PET-OMat-S (machine-learned potential) predicts that trigonal Ca$_6$SbP$_5$ (space group P31m, #157) has an E$_f$ of -1.03 eV/atom. Experimentally, unstrained Zr5Ge3 (P63/mcm) has a band gap of 0 eV (metallic, no gap). r2SCAN predicts that hexagonal Zr$_5$Ge$_3$ (space group P6$_3$/mcm, #193) (under biaxial strain of +2% in the (0001) plane, other dimensions fixed) has a calculated band gap of 0.00 eV.